Simulation summary

compound, system, theory, remark, result
SbH3 on the bare copper (111) surface, "intact molecule, surface coverage 1.14 nm^-2", r2SCAN+rVV10 in VASP, "this method missed its lab check; at best metastable, as a reacted form is lower in r2SCAN+rVV10", Ead (negative values indicate attraction to the surface) -0.86 eV
TiN(100) (clean surface), "MoO2Cl2 adsorbed on a full inhibitor layer of pivalic acid (bound by tBuCOOH → C5H9O2* + ½ H2; 3.9 per nm²), 10 Pa gas pressure, 1.78 nm² cell", transition-state theory on r2SCAN+rVV10, "not checked against measurements; the adsorbed precursor is ionized, so this holds only at about one per cell; the reference layer relaxed to a lower form; with estimated vibrations", "log10 of the equilibrium site occupancy (fraction of sites) by the intact molecule at 400 °C, neglecting reactions -8.4"
amorphous In-Ga-Zn oxide (In:Ga:Zn = 3:1:2), "O atom (bonded to 2 In and 2 Zn; 2.83 Å from the defect) at interstitial H (charge +1; as a hydroxyl; nearest metals Zn at 2.3 Å, Zn at 2.5 Å, Zn at 2.5 Å, In at 2.6 Å and In at 2.7 Å)", DFT-r2SCAN, "not checked against measurements; a learned potential made the glass; without the cell's charged background, about 0.2 eV higher per unit of positive charge; with the core hole its sign may differ", "initial-state oxygen 1s core-electron binding energy minus its mean value in the film without defects 0.04 eV; O 1s binding energy shift in the initial-state approximation, relative to the same atom without the defect -0.06 eV"
Pca2₁ Hf0.5Zr0.5O2 with Y on 3.12% and Ta on 3.12% of the cation sites, "unstressed, one Hf15Zr15YTaO64 SQS, +P to −P along the lowest unconstrained path located, 32 f.u. switched", HSE06 on r2SCAN+rVV10 geometries, not checked against measurements, barrier height for polarization switching 50.7 meV per formula unit
non-crystalline SiOCN with 11 atom % H (represented by Si40O40N18C10H14), "reaction Si-N + H2O → Si-OH + H-N of one molecule with one Si-N bond, single representative site, d(Si–N) = 1.72 Å, attacked Si coordination: 2 O + 2 N, leaving N coordination: 3 Si, ∠Si–N–Si = 122° and 127° to the breaking bond", transition-state theory on r2SCAN+rVV10, not checked against measurements; the glass is a bond-switching model; may be several orders of magnitude too high; the attacked bond doesn't fully break; no tunnelling or back reaction, "common logarithm of the rate constant in s⁻¹ at T = 25 °C, given a molecule neighboring the bond -14.3; log10 of the rate in s⁻¹, normalized per bond, at the equilibrium gas loading for 1 bar and 25 °C -16.4"
a 5-layer stack of MoS2 in AbA CaC AbA CaC AbA stacking, "sites lettered from the bottom, anions in capitals", DFT (LDA), not checked against measurements, "a (constrained to the monolayer lattice constant aML) 3.120 Å; ΔV (top vacuum − bottom vacuum) 0.0 mV; 2D polarization Pz (+z upward, normal to the layers) 0.000 pC/m"
"monoclinic HfO2(001) after fluorination, with 7.6 F atoms/nm² in bridge sites", "Cl atom (bonded to Hf of the surface) of reacted SiMe3Cl (split into C3H9Si (on O) and Cl (on Hf)), adsorbate coverage of 0.95 per nm²", PBEsol ΔSCF on r2SCAN+rVV10 geometries, "its lab check passed, but had no case like this; one of several forms of this termination; the surface is metastable, as it has a lower form; other products may be lower", BE(Cl 2p3/2) relative to E_vac of the surface prior to adsorption (single-line experimental calibration) 203.66 eV
reaction of Al(CH3)2Cl with CH3OH to form Al(CH3O)(CH3)Cl and CH4 in the gas phase, -, ωB97M-V//ωB97X-D3(BJ), -, ΔH of reaction at 298 K -139.3 kJ mol⁻¹; ΔGr at 1 bar and 100 °C -129.0 kJ mol⁻¹; ΔGr at 1 bar and 200 °C -126.0 kJ mol⁻¹; ΔGr at 1 bar and 300 °C -122.8 kJ mol⁻¹; ΔGr at 1 bar and 400 °C -119.6 kJ mol⁻¹
bare Co(0001), "Cl atom (bonded to 3 Co of the surface) of reacted SiMe3Cl (split into C2H6Si (on Co), CH3 (on Co) and Cl (on Co)), coverage 1.19 per nm²", r2SCAN+rVV10, other products may be lower, d_min(Cl_ads–Co_surf) 2.30 Å; longest Cl–Co bond length to the surface 2.42 Å; z coordinate relative to the highest non-hydrogen atom of the slab without adsorbate 1.9 Å
two-atom system of uncharged P and V in free space, lowest unrestricted SCF solution located, scalar-relativistic LDA, unlike r2SCAN's, net number of unpaired electrons at 1.4 Å 2
"bare NiSi(010), in the setting Pnma, whose b is the shortest axis", "O atom (bonded to H and C, and to Ni of the surface) of intact adsorbed EtCOOH, coverage 0.89 per nm²", RPBE ΔSCF on r2SCAN+rVV10 geometries, "its lab check passed, but had no case like this; the thin slab distorts; the surface is metastable, as it has a lower form; at best metastable, as a reacted form is lower; a bond of the surface opens", "EB(O 1s) (EF = 0, calibrated to one experimental line) 532.33 eV"
wurtzite Al0.75Sc0.25N with Hf on 6.25% of the cation sites and compensating vacancies on 2.08% of the cation sites, "(0001) film at 0% biaxial strain, one quasi-random Al32Sc12Hf3N48 cell, single domain", DFT-PBEsol, not checked against measurements, C11 288 GPa; C12 151 GPa; C13 127 GPa; C33 192 GPa; C44 101 GPa